Compound & Symmetry & Case & Method & Remark & Binding energy (positive for attraction) [eV] \\
\hline
Ru & P63/mmc & Si-H pair (Si on Ru's site and interstitial H), 96-site supercell, 3.55 Å apart, sharing 2 host neighbours, H beside 6 Ru & r2SCAN meta-GGA & not checked against measurements & 0.014 \\
nickel silicide (NiSi) & Pnma, no. 62 & off-center C_Ni paired with off-center N_Ni, MnP-type structure, 96-site supercell, pair separation 2.58 Å (ideal site separation 2.65 Å), no shared host neighbours, C coordinated by 3 Si and 1 Ni, N by 3 Si & PBEsol on rescaled r²SCAN geometries & not checked against measurements; may include binding to the vacancies beside the guests; the interaction reaches far, so further shells and periodic images may matter & 1.066 \\
Mo & Im-3m & Cu-N pair (Cu on Mo's site and interstitial N), 108-site supercell, 2.49 Å apart, sharing 2 host neighbours, N beside 5 Mo & r2SCAN meta-GGA & not checked against measurements; the interaction reaches far, so further shells and periodic images may matter & 0.091 \\
Cu & Fm-3m & Ge-O pair (Ge on Cu's site and interstitial O), 108-site supercell, 4.02 Å apart, sharing 1 host neighbour, O beside 6 Cu & RPBE on rescaled r²SCAN geometries & not checked against measurements & 0.006 \\
Ir & Fm-3m, no. 225 & off-center O_Ir paired with off-center S_Ir, 108-site supercell, r = 2.11 Å, lattice-site spacing 2.72 Å, no neighbours of the host in common, O with 2 Ir neighbours, S with 4 Ir neighbours & RPBE on rescaled r²SCAN geometries & the same calculation in r2SCAN missed its lab check on indium's pairs in Cu and Ag; may include binding to the vacancies beside the guests & 0.878 \\
Al & Fm-3m & Cu-B pair (Cu on Al's site and interstitial B), 108-site supercell, 4.41 Å apart, sharing 1 host neighbour, B beside 6 Al & RPBE on rescaled r²SCAN geometries & not checked against measurements; may not be converged with the k-mesh & 0.013 \\
Co & Fm-3m, no. 225 & N_i–N_i defect pair, supercell of 108 sites, d(N–N) = 4.96 Å, no host neighbors in common, CN(N–Co) = 6 each & RPBE on rescaled r²SCAN geometries & not checked against measurements & -0.005 \\